Calculated properties

With HSEsol, we obtain for the (110) surface plane of magnesium zinc oxide Mg5ZnO6 (#115) (d_slab = 11.9 Å) (remark: doubtful: it includes the strain energy of another functional's geometry) a surface energy of 1.08 J/m².
Calculations on NbReS2Te2 (110) (#44) (d_slab = 10.2 Å) with r²SCAN (remark: doubtful: it includes the strain energy of another functional's geometry) yield a surface energy of 0.44 J/m².
With rVV10, we obtain for the (010) surface plane of plutonium nickel carbide PuNiC2 (#38) (d_slab = 6.8 Å) (remark: doubtful: it includes the strain energy of another functional's geometry) a surface energy of 2.13 J/m².
Calculations on intermetallic SrY4In5 (110) (#123) (d_slab = 10.6 Å) with HSE06 (remark: doubtful: it includes the strain energy of another functional's geometry) yield a surface energy of 0.81 J/m².
Calculations on intermetallic TiV2 (10-10) (#194) (d_slab = 13.0 Å) with PBEsol yield a surface energy of 2.24 J/m².
Calculations on the (100) surface plane of scandium selenide Sc2Se3 (#11) (d_slab = 13.0 Å) with LDA (remark: doubtful: it includes the strain energy of another functional's geometry) yield a surface energy of 0.76 J/m².
Calculations on the (110) surface of Ta5W4Al (P4/mmm) (6.9 Å film) with PBEsol yield a surface energy of 2.96 J/m².
With WC, we obtain for intermetallic Mg3Y4Bi (11-20) (#166) (d_slab = 10.6 Å) (remark: doubtful: it includes the strain energy of another functional's geometry) a surface energy of 1.02 J/m².
Calculations on the (11-20) surface plane of lanthanum palladium silver germanide La2PdAgGe2 (#187) (d_slab = 6.6 Å) with SevenNet-l3i5 (machine-learned potential) yield a surface energy of 1.02 J/m².
Calculations on the (100) surface of CsNaPo (P4/nmm) (13.4 Å film) with rSCAN yield a surface energy of 0.26 J/m².
Calculations on the (100) surface plane of barium copper gallium sulfide BaCu2GaS4 (#121) (d_slab = 9.5 Å) with PET-OMAD-S (machine-learned potential) (remark: doubtful: the cell's symmetry or starting geometry may have kept it from a lower structure) yield a surface energy of 0.38 J/m².
Calculations on intermetallic TaRuCu2 (100) (#139) (d_slab = 3.6 Å) with HSE06 (remark: doubtful: it includes the strain energy of another functional's geometry) yield a surface energy of 2.16 J/m².
With r²SCAN, we obtain for intermetallic Ti2TaZn6 (10-10) (#191) (d_slab = 18.9 Å) a surface energy of 1.79 J/m².
With PET-OMat-S (machine-learned potential), we obtain for the (100) surface plane of nickel sulfide NiS2 (#58) (d_slab = 4.5 Å) a surface energy of 0.59 J/m².
With PBEsol, we obtain for the (11-20) surface of BaSrF2 (R-3m) (11.0 Å film) a surface energy of 0.39 J/m².
With WC, we obtain for intermetallic Mg8Ga (001) (#139) (d_slab = 4.4 Å) (remark: doubtful: it includes the strain energy of another functional's geometry) a surface energy of 0.85 J/m².
With PET-OMat-S (machine-learned potential), we obtain for the (101) surface of Hf5Co4Pd (P4/mmm) (9.2 Å film) a surface energy of 1.94 J/m².
Calculations on intermetallic NbAu2Ag (11-20) (#160) (d_slab = 7.3 Å) with HSE06 (remark: doubtful: it includes the strain energy of another functional's geometry) yield a surface energy of 1.31 J/m².
With r²SCAN, we obtain for the (001) surface of CoCrP2 (P21/m) (5.8 Å film) a surface energy of 1.70 J/m².
Calculations on intermetallic CaNi2In2 (100) (#139) (d_slab = 8.6 Å) with r²SCAN yield a surface energy of 0.98 J/m².
With HSE06, we obtain for Na2CdSiSe4 (001) (#121) (d_slab = 9.9 Å) a surface energy of 0.71 J/m².
With r²SCAN+D3(BJ), we obtain for Sr2SnO2S2 (010) (#12) (d_slab = 7.6 Å) a surface energy of 0.95 J/m².
Calculations on the (100) surface of CeCoGe (P4/nmm) (4.1 Å film) with r²SCAN (remark: doubtful: it includes the strain energy of another functional's geometry) yield a surface energy of 1.19 J/m².
Calculations on the (100) surface plane of barium magnesium germanide BaMg2Ge2 (#139) (d_slab = 9.2 Å) with PET-OMat-S (machine-learned potential) yield a surface energy of 0.73 J/m².